Formula & Space group & Case & Theory & Remark & Result \\
\hline
SiH$_{3}$CH$_{3}$* → CH$_{3}$* + SiH$_{3}$* on the Si-terminated C49-TiSi$_{2}$(021) surface (a < c < b) & - & - & harmonic transition-state theory on RPBE//rev-vdW-DF2 & the reactant is unbound in this method, so this means little & log10 of the forward rate constant in s⁻¹ (200 °C) -5.2; log10 of the forward rate constant in s⁻¹ (300 °C) -2.2; log10 of the forward rate constant in s⁻¹ (400 °C) -0.2 \\
glassy InGaZnO$_{4}$ & - & O atom (neighbours Zn at 2.05 Å (which has 5 O), In at 2.12 Å (5 O), In at 2.18 Å (5 O), In at 2.27 Å (5 O); 2.72 Å from the defect) at an O vacancy holding one H (charge +1; as H on metal; the missing O was bonded to 3 In and 1 Zn; nearest metals In at 2.1 Å, In at 2.3 Å, In at 2.4 Å, Zn at 2.4 Å and Zn at 3.0 Å) & HSE06 on r2SCAN geometries & such values missed their lab check; a learned potential made the glass & quadrupole coupling C_Q of ¹⁷O 1.53 MHz; field-gradient asymmetry η 0.66 \\
alpha-quartz silicon(IV) oxide & - & Ge-for-Si substitution next to an O vacancy, charge -1, spin 1/2, about C1 symmetry, nucleus: O with 1 Si at 1.58 Å and 1 Ge at 1.84 Å, 1.84 Å from the atom with the most spin & HSE06 & a lower, rearranged state exists & net p spin on the atom (in its PAW sphere) 0.015 electrons \\
Mg at the (221)[1$\bar{1}$0] Σ9 STGB of fcc Cu & - & substitutional at Cu site, 5.21 solute atoms/nm² & r²SCAN & the solute changed the boundary's structure & shortest Mg-Mg distance 2.53 Å; shortest Mg-Cu distance 2.71 Å; Bader charge of the Mg solute 1.53 e; expansion normal to the boundary, relative to the clean one 0.19 Å \\
hexagonal tantalum disilicide & P6$_{2}$22 & freestanding 0.44 nm (0001) film, 2 monolayers, 300 K, transport along [11$\bar{2}$0] & r²SCAN & not checked against measurements & ballistic conductance per width (Fermi level shifted by -0.2 eV) 3.43 G₀/nm; ballistic conductance per width (Fermi level shifted by -0.1 eV) 3.81 G₀/nm; ballistic conductance per width (Fermi level shifted by +0.1 eV) 3.64 G₀/nm; ballistic conductance per width (Fermi level shifted by +0.2 eV) 2.97 G₀/nm \\
hexagonal osmium & P6$_{3}$/mmc & O–vacancy complex, O in 3-fold Os coordination & r2SCAN+rVV10 on rescaled r2SCAN geometries & not checked against measurements & binding energy of interstitial O to the vacancy (positive if they attract, without zero-point energy) 3.64 eV; binding energy of interstitial O to the vacancy (positive if they attract, with zero-point energy from r2SCAN) 3.67 eV \\
indium gallium oxide (amorphous, 1 In per 1 Ga) & - & O atom (neighbours Ga at 1.95 Å (which has 5 O), Ga at 1.96 Å (5 O), In at 2.11 Å (5 O); H at 2.26 Å; 2.26 Å from the defect) at interstitial H (charge 0; as H on metal; nearest metals In at 1.9 Å, Ga at 2.3 Å, In at 2.5 Å, Ga at 2.9 Å and In at 3.1 Å) & r²SCAN & a learned potential made the glass; the structure isn't a minimum in HSE06; this form is never the stable one in HSE06 & net s spin on the atom (in its PAW sphere) 0.007 electrons; net p spin on the atom (in its PAW sphere) 0.178 electrons \\
Si-O bond-breaking step in wet etching of SiO$_{2}$ (modeled by the SiF$_{3}$-OSiH$_{3}$ cluster) by liquid water & - & in neat water with 3 additional explicit waters, associative route & ωB97M-V/C-PCM//B3LYP-D4 & this method missed its lab check; the change with temperature is unreliable & log10 of the Eyring rate per bond in s⁻¹ (80 °C, in pure water) 6.6; log10 of the Eyring rate per bond in s⁻¹ (160 °C, in pure water) 6.6 \\
the aqueous equilibrium [SnCl2(OH)2(H2O)2] + Cl⁻ + H⁺ ⇌ [SnCl3(OH)(H2O)2] + H2O & - & - & r2SCAN-D4/SMD//B3LYP-D4 with 12 explicit outer waters & not checked against measurements, and ωB97M-V/SMD's mean absolute error on binding constants is 1.8 log units & log10 of the equilibrium constant at 25 °C 2.1 \\
Bi-doped Σ7 (321)[$\bar{1}$11] symmetric tilt grain boundary in fcc Au & - & solute coverage of one atom per 0.95 nm² & r²SCAN & not checked against measurements; the fracture surfaces are metastable & free-surface segregation energy from a substitutional site in bulk Au (negative if bound) (solute at its most stable site on either fracture surface) -1.70 eV \\
H interstitial in an amorphous In-Ga mixed oxide (In:Ga = 1:2 by moles of metal) & - & mean over samples & HSE06 (relaxed in HSE06) & a learned potential made the glass; the activation energy is too high, to judge by measurements & long-range migration barrier from the deepest site (charge +1) 1.41 eV \\
2H-MoS2 (P63/mmc) with V on 2% of the Mo sites (3.7×10²⁰ cm⁻³) & - & bulk layered crystal, periodic array of neutral dopants, at the undoped r2SCAN+rVV10 lattice, no spin-orbit coupling & TASK on r2SCAN+rVV10 geometries & the same calculation in HSE06 missed its lab check & optical effective mass (undoped host with as many holes in jellium) 0.753 m_e; unscreened plasma energy (undoped host with as many holes in jellium) 0.822 eV \\